First-principles data

Si(111) with a monolayer of H (one on each outermost Si atom), etch step (*Si)SiBr3 + HCl(g) → *SiH + SiBr3Cl(g) (HCl breaking the last Si-Si back bond), 1.15 nm² slab model / r2SCAN+rVV10 (remark: this method missed its lab check on barriers) / activation energy from the adsorbed state 2.19 eV / ΔETS vs. isolated reactants 1.98 eV / activation energy of the reverse reaction starting from the adsorbed products 2.64 eV / overall reaction barrier, taken as the greatest climb from any state to a later one on the energy profile including desorption 2.19 eV